DFT results

We ran PET-OMAD-S (machine-learned potential) on Pb1 Se2 Zn1 [R3̄m, #166] and found that its modulus of rigidity (Hill average) is 20.13 GPa, its E_VRH is 54.48 GPa, its elastic modulus C11 is 80.70 GPa, its elastic modulus C12 is 52.75 GPa, its elastic modulus C13 is 46.89 GPa and its elastic modulus C33 is 104.1 GPa.

When a 2D form of Se1 Te1 W1 is calculated with hybrid DFT (HSE06), the calculated lowest direct bandgap is 1.830 eV.

When MnP-type ruthenium arsenide (uniaxial strain ∥ [001]: -3%, transverse dimensions constant) is calculated with DFT (r2SCAN), the average DOS within approximately ±0.2 eV of the Fermi level is 0.662 states/eV per atom, the strain energy is 13.22 meV per atom and the uniaxial stress (tension positive) is -9.414 GPa.

We ran DFT-LDA on Hf1 La1 Li1 O6 Ti1 [F4̄3m, #216] (at 10 GPa) (remark: doubtful) and found that its reciprocal of the direction-averaged inverse hole effective mass is 1.391 m0.

We ran DFT-LDA on C2 Si1 Ta1 [R3m, #160] and found that its lowest zone-center optical phonon frequency (negative if imaginary) is 140.3 1/cm.

We ran PET-OMat-S (machine-learned potential) on N8 Nb7 Ti1 [P2/m, #10] and found that its formation enthalpy is -1.0 eV atom⁻¹.

We ran PBE+U on Ga2 Gd1 Hg2 Ni1 [Cmcm, #63] and found that its lattice parameter along the a axis is 4.390 Å, its cell parameter along the b axis is 15.96 Å and its lattice parameter c is 6.960 Å.

When normal spinel zinc orthostannate is calculated with MACE-MPA-0 (machine-learned potential), the polycrystalline longitudinal sound velocity is 5.915 km s⁻¹, the polycrystalline transverse sound velocity is 2.797 km s⁻¹ and the Debye temperature ΘD from the average sound velocity is 409.7 K.

When 4H-zinc(II) sulfide is calculated with DFT (PBE), the calculated energy band gap is 2.0 eV. As measured, it has a band gap of 3.85 eV (4H).

We ran HSE06@PBE on Pb8 S2 Se5 Te1 [Pm, #6] and found that its calculated energy band gap is 0.6 eV.

We ran MACE-MPA-0 (machine-learned potential) on Hf1 Si1 Ta1 [Pnma, #62] (remark: without LO-TO splitting) and found that its highest optical phonon frequency at Γ is 366 1/cm.

When Cu5 Ir1 Ti3 W1 [Amm2, #38] (at 6 GPa) is calculated with DFT (r2SCAN), the mean atomic volume is 13 Å³/atom.

When Ge2 O6 Sn1 Zr1 [Fm3̄m, #225] is calculated with MACE-MPA-0 (machine-learned potential), the mean atomic volume is 14 Å³/atom.

When Mo2 Ni1 W1 [Cmm2, #35] (-1.6% strain applied along the [100] axis) is calculated with DFT (PBE), the average DOS within approximately ±0.2 eV of the Fermi level is 0.761 states/eV per atom, the average vF is 4.705 10⁵ m/s, the strain energy is 2.373 meV per atom and the uniaxial stress (tension positive) is -3.520 GPa.

When O2 Sn1 Zn1 [P4mm, #99] is calculated with DFT (r2SCAN) (remark: doubtful: it includes the strain energy of another functional's geometry), the formation enthalpy is -1.2 eV atom⁻¹.

We ran PET-OMat-S+D3(BJ) (machine-learned potential) on 2H-MoSSe [P63mc] and found that its total energy with respect to the P6̄m2 configuration with 35% unlike-atom pairs is -2.287 meV per atom.